ordered Rb$_{0.5}$K$_{0.5}$SbS$_2$ (C2, no. 5) by r2SCAN + spin-orbit coupling -> spin-splitting energy ΔE (VB) 0.00 meV, conduction-band spin splitting 19 meV
CuSO4 (P21/m) by HSE06 hybrid DFT -> calculated bandgap 3.94 eV